Computed values

- HfMgNi<sub>4</sub> in #216: N12 near-Fermi-level density of states (DOS, window half-width ≈ 0.4 eV) 0.725 states/eV per atom